Calculations on vacancy-compensated Na-doped zinc-blende Zn0.67Mg0.33O (8.33% of cation sites substituted, 4.17% of O sites vacant) (fully relaxed, single Zn28Mg16Na4O46 SQS) with DFT (PBEsol) (remark: not checked against measurements) yield an a-axis length of 4.600 Å.

With DFT (PBEsol), we obtain for oxygen-deficient Al-doped rutile TiO2 (2 Ti-site Al and 1 O vacancy in 8 f.u.) (most stable candidate in the search, (101) layer of P1 symmetry locked in plane to the MoO2 lattice, rutile prototype axes) (remark: not checked against measurements; the film keeps a shear from its dopants' order) a unit-cell dimension a of 4.625 Å, a b of 4.847 Å and a unit-cell dimension c of 2.906 Å.